At the r²SCAN on r²SCAN+rVV10 geometries level, an O atom (in Cl2MoO; bonded to Mo) of the adsorbed product of the step MoO2Cl2 → MoOCl2* + O* on clean (111) surface of copper (adsorbed at a surface density of 1.14 × 10¹⁴ per cm²) (remark: not fully relaxed in its magnetic state; the product may have lower forms) shows a Bader charge of O (ground state) of -0.76 e, a Bader charge of O (with the core hole, counting its charge) of -0.57 e and an adsorbate's gain of Bader electrons with the core hole (which overstates the charge transfer) of 0.94. According to r²SCAN on r²SCAN+rVV10 geometries, an O atom (bonded to Ru, and to In of the surface; one of 2 alike) of intact adsorbed RuO4 on clean (110) surface of InP (adsorbed at a surface density of 0.68 × 10¹⁴ per cm²) (remark: partly dissociated, with a bond stretched by over 18%; at best metastable, as a reacted form is lower; less sure, as electrons probably drifted into a level that the hole pulls down) has a Bader charge of O (with the core hole, counting its charge) of -0.60 e and an adsorbate's gain of Bader electrons with the core hole (which overstates the charge transfer) of 0.56. At the r²SCAN on r²SCAN+rVV10 geometries level, an O atom (in C3NiO3; bonded to C; one of 3 alike) of the adsorbed product of the step Ni(CO)4 → Ni(CO)3* + CO on hydroxylated (0001) surface of α-Al2O3 with a bridging OH density of 15.3 nm⁻² (adsorbed at a surface density of 0.73 × 10¹⁴ per cm²) (remark: the product may have lower forms) shows a Bader charge of O (ground state) of -1.16 e and a range of the initial-state O 1s shifts over the like atoms (highest less lowest) of 0.15 eV. According to r²SCAN, the La_Hf-Vac_O associate in zircon-type hafnium silicate (charge -1, atom: O with 1 Si at 1.60 Å, 1 Hf at 2.16 Å and 1 La at 2.35 Å, 2.4 Å from the defect) (remark: the vacancy's electrons may be shared out unevenly) has a Bader charge of O (ground state) of -1.49 e and a change in the Bader charge of O (from the perfect crystal) of -0.01 e. According to r²SCAN, an O atom (bonded to 1 Ti at 2.01 Å and 2 Hf at 2.02 to 2.16 Å; 2.8 Å from the defect's centre; 2.2 Å into the amorphous HfO2 from the electrode's outer plane) at C on O's site (0.4 Å outside the electrode's outer plane) in a stack of Ti3AlC(001)/a-HfO2/Ti3AlC(001) stack (remark: one small model of the interface; includes a wider rearrangement of the stack; atoms move off their sites; the stack's own moments are left out) has a Bader charge of O (ground state) of -1.37 e and a gain of electrons on the atom with a core hole (in the bands within about 1 eV of the Fermi level) of -0.01. According to r²SCAN on r²SCAN+rVV10 geometries, a surface O atom (bonded to 2 Ta; accepting an H bond from N; 1.9 Å below the adsorbate-free surface's top heavy atom) beside reacted Hf(NMe2)4 (turned into C8H26HfN4 (with H2 from the slab, on O)) on amorphous Ta2O5 with 4.7 OH per nm² (coverage 0.79 per nm²) (remark: one small patch, and a learned potential made the glass; the surface is metastable, as it has a lower form; other products may be lower) has a Bader charge of O (ground state) of -1.19 e and a Bader charge of O (with the core hole, counting its charge) of -0.73 e. At the r²SCAN on r²SCAN+rVV10 geometries level, an O atom (bonded to Ti of the surface; accepting an H bond from O) of reacted H2O2 (split into O (on Ti) and H2O (with no bond to the surface)) on TiN(111) with a complete NH monolayer at the would-be N positions (adsorbed at a surface density of 1.08 × 10¹⁴ per cm²) (remark: an idealized termination; other products may be lower) shows a Bader charge of O (ground state) of -1.05 e, a Bader charge of O (with the core hole, counting its charge) of -0.68 e and an adsorbate's gain of Bader electrons with the core hole (which overstates the charge transfer) of 0.60. At the r²SCAN level, Hf on La's site next to interstitial H in hexagonal La2O3 in P-3m1 (charge +2, on the O site with 4 La at 2.37 to 2.45 Å) shows a Bader charge of O (one atom 3.2 Å from the defect's centre) of -1.41 e, a Bader charge of O (one atom 3.3 Å from the defect's centre) of -1.35 e, a Bader charge of La (one atom 3.5 Å from the defect's centre) of 2.09 e, a Bader charge of O (one atom 3.5 Å from the defect's centre) of -1.37 e, a Bader charge of La (one atom 3.8 Å from the defect's centre) of 2.11 e and a Bader charge of O (one atom 3.8 Å from the defect's centre) of -1.37 e. According to r²SCAN, the Al_Hf-La_Hf associate in m-hafnium oxide (in the q = -2 charge state) has a Bader charge of O (one atom 3.1 Å from the defect's centre) of -1.41 e, a Bader charge of O (mean over 2 atoms 3.2 Å from the defect's centre) of -1.31 e, a Bader charge of O (one atom 3.3 Å from the defect's centre) of -1.30 e, a Bader charge of O (one atom 3.4 Å from the defect's centre, the lower in value of 2 sorts there) of -1.43 e, a Bader charge of O (one atom 3.4 Å from the defect's centre, the higher in value of 2 sorts there) of -1.29 e and a Bader charge of O (one atom 3.8 Å from the defect's centre) of -1.42 e. According to r²SCAN, La on Zr's site next to interstitial F in monoclinic ZrO2 in P21/c (charge -2) has a Bader charge of O (mean over 2 atoms 3.0 Å from the defect's centre) of -1.33 e, a Bader charge of O (one atom 3.1 Å from the defect's centre) of -1.36 e, a Bader charge of Zr (one atom 3.2 Å from the defect's centre) of 2.67 e, a Bader charge of O (one atom 3.3 Å from the defect's centre) of -1.34 e, a Bader charge of O (one atom 3.4 Å from the defect's centre) of -1.34 e and a Bader charge of O (mean over 2 atoms 3.6 Å from the defect's centre) of -1.35 e. At the r²SCAN level, the Mg_Sc-Vac_O associate in cubic scandium oxide in Ia-3 (charge -1, on the Sc site with 6 O at 2.12 Å, atom: O with 3 Sc at 2.05 to 2.13 Å and 1 Mg at 2.13 Å, 2.1 Å from the defect) (remark: leaves out electrons in basins with no nucleus) shows a Bader charge of O (ground state) of -1.42 e and a change in the Bader charge of O (from the perfect crystal) of -0.04 e. At the r²SCAN on r²SCAN+rVV10 geometries level, an O atom (in OH; bonded to H, and to 3 Pd of the surface) of the adsorbed product of the step H2O → OH* + H* (H2O dissociates at a bond to H) on clean (111) surface of palladium (adsorbed at a surface density of 0.95 × 10¹⁴ per cm²) (remark: the product may have lower forms) shows a Bader charge of O (ground state) of -1.13 e, a Bader charge of O (with the core hole, counting its charge) of -0.81 e and an adsorbate's gain of Bader electrons with the core hole (which overstates the charge transfer) of 0.53.